Computed values

Within PBEsol on HSE06 geometries, a Cu–Si defect pair (Cuᵢ–Si_Hf) in monoclinic hafnium oxide (charge 0, spin 1/2, about C1 symmetry, nucleus: Cu with 5 O at 2.02 to 2.23 Å, 1 Si at 2.16 Å and 2 Hf at 2.71 to 2.81 Å, part of the defect and with the most spin) is found to have a net spin on the atom (in its Voronoi cell) of 0.337 electrons.
Within DD-PBE0 on HSE06 geometries, a F–Al defect pair (Fᵢ–Al_Si) in 4H-silicon carbide [P6₃mc] (4H polytype, charge -1, spin 1/2, on the hexagonal site of Si, about C1 symmetry, nucleus: Si with 1 F at 1.83 Å and 4 C at 1.90 to 1.93 Å, 1.9 Å from the atom with the most spin) (remark: this charge is never the stable one) is found to have a net spin on the atom (in its Voronoi cell) of -0.006 electrons.